DFT results

MoCr4C4N [P321] by r²SCAN → incompressibility 362 GPa